Simulation summary

Formula	Space group	Case	Theory	Remark	Result
AlBP₂	P3m1	at 5 GPa	r²SCAN	-	theoretical lowest direct bandgap 1.716 eV
PbCl₄	C2/c	at 4.5 GPa	GW (G0W0 from HSE06)	-	theoretical lowest direct bandgap 3.450 eV
ZrSn₃S₇Se	R3m	same cell size and shape as TiSn₃S₇Se	HSE12	-	theoretical lowest direct bandgap 1.633 eV
LiAg₃ZrSe₄	P-43m	-	HSE06	-	theoretical lowest direct bandgap 2.645 eV; hole eff. mass (directional harmonic avg.) 0.621 m_0
MgCdO2	R-3m	-	mBEEF	-	theoretical lowest direct bandgap 2.466 eV
Sc3InN4	Pm-3m	at 3 GPa	HSE06	-	theoretical lowest direct bandgap 1.782 eV
MgV₂O₆	C2/m	-	HSE06	-	theoretical lowest direct bandgap 4.471 eV
HfSnPtSe₆	R3	-	HSE06+D3(BJ)	-	theoretical lowest direct bandgap 1.767 eV
KAg2PO4	I-42m	-	vdW-DF3-opt1	-	theoretical lowest direct bandgap 1.710 eV
ZrSe₂S₆	C2/m	-	rVV10	-	theoretical lowest direct bandgap 0.827 eV
GaB2Sb3	P3m1	-	HSE06	doubtful	theoretical lowest direct bandgap 0.485 eV
K₂SrCd₂S₄	C2/m	-	r²SCAN	-	theoretical lowest direct bandgap 2.102 eV